Computed values

With r2SCAN, we obtain for SrCaGe2 (Pmc21) a volume of 26.7 Å³/atom.
Calculations on orthorhombic ZrSnTe3 (Pnma) with r2SCAN+rVV10 yield a volume of 33.0 Å³/atom.